DFT results

crystal; symmetry; system; measured; method; remark; E_f [eV atom⁻¹]
monoclinic Pt3PdSi4; Pm; -; -; r²SCAN; -; -0.65
monoclinic LaBi3O8; Cm; -; -; TPSS; doubtful: it includes the strain energy of another functional's geometry; -1.50
trigonal W4Mo3N7; P3m1; -; -; PET-OMat-S (machine-learned potential); -; -0.30
monoclinic Rb2SrSnBr6; P21/c; -; -; PBE+D3(BJ); doubtful: it includes the strain energy of another functional's geometry; -1.83
rhombohedral ordered AlP0.6As0.4; R3m; -; -; PET-OMat-S (machine-learned potential); -; -0.56
L12 ScGa3; Pm-3m; -; -; PET-OMAD-S (machine-learned potential); -; -0.55
hexagonal ordered Cd0.5Hg0.5Te; P-6m2; Amm2 starting geometry; -; GGA-PBE; -; -0.16
TaMoRu2Co2; Imm2; -; -; GGA-PBEsol; -; 0.00
monoclinic HfPtS4; P2/m; -; -; LDA; doubtful: it includes the strain energy of another functional's geometry; -1.02
cubic Nb6AlSb; Pm-3; -; -; LDA; -; -0.23
trigonal ordered Mg0.5Cd0.5Te; P3m1; -; -; optB88-vdW; doubtful: it includes the strain energy of another functional's geometry; -0.66
Zn2HfZrO6; P4/mmm; -; -; r²SCAN+rVV10; doubtful: it includes the strain energy of another functional's geometry; -2.13
orthorhombic Er2Mn7P4; Pmn21; -; -; GGA-PBE; -; -0.71
hexagonal ZnS; P63/mmc; -; ZnS (β, F-43m): formation enthalpy = -203 kJ/mol, or -1.05 eV/atom; GGA-PBEsol; -; -0.53
rhombohedral LiYF4; R-3m; -; -; PET-MAD-S 1.6 (machine-learned potential); -; -3.92
tetragonal SrCaRuO4; I4mm; -; -; RPBE; doubtful: it includes the strain energy of another functional's geometry; -1.92
rhombohedral ScIn2GaO6; R3; -; -; rSCAN; doubtful: it includes the strain energy of another functional's geometry; -2.37
cubic MoCo2; Fd-3m; -; -; LAK; doubtful: it includes the strain energy of another functional's geometry; 0.17
trigonal MgGe2ZrO5; P3m1; -; -; rVV10; -; -2.10
ScB4N5; R3m; -; -; SevenNet-0 (machine-learned potential); -; -0.95
trigonal GeSi2; P3m1; -; -; PET-OMat-S (machine-learned potential); -; 0.02
TaVN2; P-6m2; -; -; RPBE; doubtful: it includes the strain energy of another functional's geometry; -0.94
tetragonal SrPbSn2Se6; P4/mmm; -; -; GGA-PBEsol; -; -0.38
trigonal GaAl2B3As6; P3m1; -; -; GGA-PBEsol; -; 0.02